In2RhLa in Cmcm, orthorhombic, (0 0 1) surface plane, 15.8 Å slab
functional: HISS
density of states N(E) averaged over approximately EF ± 0.2 eV: 0.414 states/eV per atom

Zn2Ge2Sb3P in C2
functional: AM05
remark: doubtful: it includes the strain energy of another functional's geometry
alloy formation enthalpy from the I-42d parent compounds ZnGeP2 and ZnGeSb2: 23.89 meV per atom

MoW2Nb2 in Fmm2, orthorhombic, (1 1 0) surface plane, 5.2 Å slab
functional: r²SCAN+SOC
work function: 4.01 eV

HfRh3Ge2 in P63/mmc, Ta substituting for Hf, 1 in 6
functional: r²SCAN+SOC
ΔE_sub: 1.62 eV

Nb2W, (001) film, about 10 Å thick, with Ta for the outermost Nb
functional: vdW-DF
work function: 3.27 eV

Zn2Hg2SeTe3 in P3m1, trigonal, neutral Hg vacancy (next to 1 Se and 3 Te), 32-atom supercell, referenced to the pure elements
functional: PBEsol
remark: doubtful
formation enthalpy: 1.06 eV

Pt6Rh2CoSc3 in C2/m, monoclinic
functional: PBEsol
alloy formation enthalpy from the P4/mmm parent compounds ScRhPt2 and ScCoPt2: 5.118 meV per atom
Poisson's ratio (Voigt–Reuss–Hill average): 0.281
longitudinal sound velocity vl (polycrystalline): 4.955 km s⁻¹
transverse acoustic velocity vT in polycrystalline form: 2.736 km s⁻¹
ΘD (elastic): 368.7 K

NiFe3 in I4/mmm, tetragonal, Cu substitutional on Fe (site 1 of 2), site fraction 1/27
functional: PBEsol
density of states N(E) averaged over approximately EF ± 0.4 eV: 1.269 states/eV per atom
spin polarisation near the Fermi level: -12.24 %
net magnetic moment of the simulation cell (spin only): 67.33 μ_B
largest local spin magnetic moment μ_spin: 2.498 μ_B

Al4Zn4Mg5 in I4/m, tetragonal, (1 0 1) surface plane, 7.6 Å slab
functional: SOGGA
remark: doubtful
density of states N(E) averaged over approximately EF ± 0.2 eV: 0.419 states/eV per atom

SnAuSb2 in I-42d, tetragonal, (1 1 0) surface plane, 9.0 Å slab
functional: r²SCAN+D3(BJ)
E_vac − E_CBM: 4.59 eV

Sn2Sc6O in P-3m1, trigonal
functional: r2SCAN
ΔHf: -1.16 eV per atom

Ga2Pt2Ba in I4/mmm, tetragonal, neutral Ga vacancy, 25-atom supercell, referenced to the pure elements
functional: r2SCAN
formation enthalpy: 1.50 eV

InNb4B2P in P-6m2, hexagonal
functional: PET-OMAD-S (machine-learned potential)
single-crystal elastic constant C44: 120.6 GPa
Poisson's ratio (Voigt–Reuss–Hill average): 0.248
longitudinal sound velocity vl (polycrystalline): 6.189 km s⁻¹
transverse acoustic velocity vT in polycrystalline form: 3.582 km s⁻¹
ΘD (elastic): 479.0 K

Bi5SnIn2Ni4 in P-42m, tetragonal
functional: BEEF-vdW
remark: doubtful: it includes the strain energy of another functional's geometry
ΔHf: 0.05 eV per atom

Y3ScIn4 in P4/mmm, (110) surface, 10.3 Å film
functional: MACE-MPA-0 (machine-learned potential)
specific surface energy: 0.90 J m-2

BaGeAs, (11-20) thin film, ~9 Å thick, outermost As replaced by Sb
functional: r2SCAN
density of states N(E) averaged over approximately EF ± 0.2 eV: 0.367 states/eV per atom